DFT results

formula, symmetry, case, method, result
HfAsTe, "Immm, #71", (011) face, DFT-r2SCAN, surface energy 0.3 J/m2
RhSi15C16, Cm, (001) surface, DFT-r2SCAN, surface energy 2.3 J/m2
LaMgGa, "P-62m, #189", -, DFT-r2SCAN, density 5.04 g/cm³; energy above competing phases -45 meV/atom; cohesive energy 3.38 eV/atom; states at Fermi level 0.15 per eV per atom
AgCuIn2Sn2S8, Imm2, -, DD-r2SCANH with spin-orbit coupling, theoretical band gap 1.4 eV
Sc3Zn3O, "Fd-3m, #227", (111) face, DFT-r2SCAN, adsorption energy of whole H2 in r2SCAN -0.26 eV
Y2Nb2C3, "C2/m, #12", (001) face, DFT-r2SCAN, work function 3.7 eV
ZnBeTe2, "I-42d, #122", -, DD-RSH-CAM with spin-orbit coupling, theoretical excess of the least direct gap over the band gap by DD-RSH-CAM 0.00 eV
Mn2FeAl3, "P4/mmm, #123", (103) face, RPBE, adsorption energy of C by RPBE 2.14 eV